Computed values

Within rev-vdW-DF2, MoO$_2$Cl$_2$/H(1 ML, fcc)/Ru(0001) (adsorbed without dissociation, 0.99/nm²) (remark: not checked against measurements) is found to have an adsorption energy (negative if bound) of -0.38 eV.
dicobalt hexacarbonyl tert-butylacetylene adsorbed on a free monolayer of MoS2, with one top S in 16 missing (adsorbed without dissociation, 0.72/nm²) was studied in ωB97M-V//r2SCAN+rVV10 (remark: not checked against measurements), where its adsorption energy (negative if bound) equals -1.12 eV.
surface-bound Si$_2$H$_6$ on silicon-terminated tetragonal WSi$_2$(112) was studied in rev-vdW-DF2 (remark: this method missed its lab check), where its adsorption energy (negative if bound) equals -0.39 eV and its formation energy (against SiH4(g) and H2(g)) equals -0.28 eV.
Within r2SCAN+rVV10, HOAc on an otherwise adsorbate-free Ni(111) facet (adsorbed without dissociation, 1.20/nm²) (remark: this method missed its lab check) is found to have an adsorption energy (negative if bound) of -0.91 eV.